Sm4Mg3Al (R-3m), (0001) surface; r²SCAN; surface energy σ 1.08 J m-2
NiAs-type NiBi(10-11), spin-unpolarized; r²SCAN; surface energy σ 0.83 J m-2
Sc2S3(001) (Fddd); r²SCAN; surface energy σ 0.59 J m-2
Er3CuAl3Ge2(21-30) (P-62m); GGA-PBEsol; surface energy σ 1.40 J m-2
LiAg5Cd4(010) (P-1); r²SCAN; surface energy σ 0.81 J m-2
Sc2TiIr5B2 (P4/mbm), (311) surface, another cut; GGA-PBEsol; surface energy σ 2.49 J m-2
WOs3(10-13) (P63/mmc); r²SCAN; surface energy σ 3.38 J m-2
Tl3GdBr6(100) (C2); r2SCAN+rVV10; surface energy σ 0.19 J m-2
W5Mo4(301) (I4/mmm); r²SCAN; surface energy σ 3.31 J m-2
TbGeBi(001) (Cmcm); r2SCAN+rVV10 (remark: perhaps lowered by a distortion); surface energy σ 0.83 J m-2
Cd3O2S(101) (Cc); r²SCAN; surface energy σ 0.67 J m-2
CaLaAl (P63/mmc), (10-10) surface; r²SCAN; surface energy σ 0.93 J m-2